[HSE06-D3(BJ)//r²SCAN+rVV10 with a CCSD(T) cluster correction] Cl-covered Si(001)-2×1, reaction H(g) + Cl* → HCl(g) (abstraction by a radical) at a surface Si atom, 2.36 nm² cell (remark: not checked against measurements): ΔE_ads before reaction (negative if bound) = -0.01 eV, energy change on going from the separated reactants to the separated products = -0.37 eV, energy of the adsorbed products relative to the separated reactants, before desorption = -0.54 eV, desorption energy of the gas-phase product = 0.17 eV
[HSE06-D3(BJ)//r²SCAN+rVV10] otherwise hydrogen-covered germanium (110) surface, reaction Ge2H6(g) → GeH3* + GeH3* (dissociative adsorption) at two bonded surface atoms (bare Ge and bare Ge), 1.36 nm² cell (remark: not checked against measurements): ΔE_ads before reaction (negative if bound) = -0.62 eV, energy of the product at the best site found, relative to the separated reactants = -2.25 eV